First-principles data

## BaPtGe2As (I4mm)
r2SCAN results
enthalpy of formation: -0.74 eV per atom